| formula | space group | case | expt. | functional | remark | result |
|---|---|---|---|---|---|---|
| tetragonal NaMgBN2 | I-4m2 | - | - | HSE06 | - | computed electronic band gap 3.06 eV |
| rhombohedral BiSb3STe5 | R3m | - | - | r2SCAN+rVV10 | - | reciprocal of the direction-averaged inverse hole effective mass 0.318 m_0 |
| rhombohedral ordered In0.75Al0.25As | R3m | uniaxial strain ∥ [11-20]: +2.4% | - | r2SCAN | - | unit cell dimension c 41.44 angstrom; crystallographic density D_x 5.101 g/cm^3; average nearest-neighbour interatomic distance 2.569 angstrom; d_min(In–first shell) 2.621 angstrom; maximum first-shell In–neighbour separation r_max 2.657 angstrom; mean lateral strain ε_lat -0.643 % |
| cubic ZrAgZn4 | F-43m | - | - | MACE-MPA-0 (machine-learned potential) | without LO-TO splitting | maximum zone-center phonon frequency (no LO-TO splitting) 245 cm⁻¹ |
| tetragonal TiCu2Ag | P4mm | - | - | r2SCAN | - | V/N 14.2 Å^3/atom |
| orthorhombic TiV2Co6Sn3 | Immm | external pressure of 4 GPa | - | r2SCAN | - | frequency of the lowest Γ-point optical mode (negative values denote imaginary frequencies) 60.75 cm⁻¹ |
| Ba3AlN3 | P63/m | - | - | optB86b-vdW | - | computed minimum direct band gap 0.347 eV |
| hexagonal Ti4PN2S | P-6m2 | - | - | HSE06 | - | E_form -1.61 eV per atom |
| tetragonal Ni2CuGa | P4/mmm | - | - | r2SCAN+rVV10 | - | N(E) within ~0.2 eV of E_F 0.299 states/eV per atom |
| rhombohedral SrMg2As2O8 | R-3 | - | - | r2SCAN+D3(BJ) | - | computed electronic band gap 4.42 eV |
| trigonal ordered Ba0.5Sr0.5Al1.5Ga0.5O4 | P3 | - | - | r2SCAN+D4 | - | V/N 13.7 Å^3/atom |
| HfZrSe2Te2 | P-3m1 | -1% biaxial strain in the (0001) plane | - | rVV10 | - | V/N 28.1 Å^3/atom |
| MgCuNi2C | P4/mmm | - | - | PET-OMat-S (machine-learned potential) | - | E_form -0.05 eV per atom |
| cubic Zn2Ge | Fm-3m | - | - | HSE06 | - | V/N 18.2 Å^3/atom |
| tetragonal ordered NaIn0.5Al0.5S2 | I-4 | - | - | MN12-SX | - | computed electronic band gap 3.48 eV |
| Ca2Zn2SiGe | P-6m2 | - | - | PBEsol | - | E_form -0.52 eV per atom |
| rhombohedral InGa6P7 | R3m | (0001) biaxial strain, ε = +2% | - | HSE06 | - | length of lattice vector a 3.984 angstrom; unit cell dimension c 66.59 angstrom; crystallographic density D_x 4.082 g/cm^3; average nearest-neighbour interatomic distance 2.381 angstrom; d_min(In–first shell) 2.493 angstrom; maximum first-shell In–neighbour separation r_max 2.550 angstrom |
| hexagonal Pd3Cu | P6_3/mmc | - | - | PBEsol | - | V/N 13.8 Å^3/atom |
| monoclinic ordered CaCu2Se0.5S1.5 | Cm | - | - | HISS | - | computed electronic band gap 2.77 eV |
| B1 AlN | - | - | AlN (P63mc): thermal conductivity = 170 W/(m K) (manufacturer's data) | r2SCAN | - | average lattice thermal conductivity at 300 K 80.19 W/(m K); mean κ_lat of the monoisotopic crystal at T = 300 K 80.25 W/(m K) |
| tetragonal Ag2ZnPbTe4 | I-42m | external pressure of 3 GPa | - | r2SCAN+SOC | - | computed electronic band gap 0.00 eV |
| Zr3Cu2AuAl3 | P-62m | - | - | PET-MAD-S 1.6 (machine-learned potential) | - | K_0 127 GPa |
| cubic CuNiSb | F-43m | - | - | MS1 | - | V/N 15.8 Å^3/atom |
| rhombohedral ordered In0.8Al0.2As0.6Sb0.4 | R3m | +1.5% (0001) biaxial strain, out-of-plane dimension fixed | - | AM05 | - | N(E) within ~0.2 eV of E_F 0.044 states/eV per atom |